{"formula": "Y0.125La0.875VO3", "sg": "P21/c, No. 14", "case": "random solid solution", "xc": "HSE06", "calculated bandgap [eV]": 2.66}
{"formula": "orthorhombic Bi1 Br1 O2 Sr1", "sg": "Cmcm, No. 63", "case": "antisite O on the Br sublattice (O_Br)", "xc": "r²SCAN with HSE06 band edges", "number of unpaired electrons in the +1 charge state": 0.00, "number of unpaired electrons in the 0 charge state": 1, "number of unpaired electrons in the -1 charge state": 0.00}
{"formula": "orthorhombic Ag2 Cd1 S2 Se2 Sn1", "sg": "Fmm2, No. 42", "xc": "r²SCAN+rVV10 with HSE06 band edges", "p-type doping limit above the VBM [eV]": 0.26, "depth of the n-type pinning level below E_C [eV]": 0.04}
{"formula": "monoclinic Cs3Pr2PmS6 (cesium praseodymium promethium sulfide)", "sg": "C2/m, No. 12", "case": "vacant Pr site (Va_Pr)", "xc": "r²SCAN+rVV10 with HSE06 band edges", "remark": "further charges may be stable; 4f levels left out", "(+3/+1) defect level above the top of the valence band [eV]": 0.64, "(+3/+1) defect level below the bottom of the conduction band [eV]": 2.37, "(+1/-1) defect level above the top of the valence band [eV]": 1.28, "(+1/-1) defect level below the bottom of the conduction band [eV]": 1.72, "(-1/-2) defect level above the top of the valence band [eV]": 1.31, "(-1/-2) defect level below the bottom of the conduction band [eV]": 1.69}